compound & space group & functional & κL along a at 300 K (HSE06, BTE) [W m-1 K-1] & κL along b at 300 K (BTE, HSE06) [W m-1 K-1] & lattice thermal conductivity along the c axis at 300 K (BTE, HSE06) [W m-1 K-1] & thermal-conductivity-weighted median phonon mean free path at 300 K from HSE06 BTE calculations [nm] & HSE06-BTE average κ_lat at 300 K with no isotope scattering [W m-1 K-1] & τ_4ph⁻¹/τ_tot⁻¹ for heat-carrying phonons at T = 300 K (HSE06, Boltzmann equation) [%] \\
\hline
Ca4PtO6 & R-3c & hybrid DFT (HSE06) & 3.07 & 3.07 & 4.95 & 13.9 & 3.71 & 9.3 \\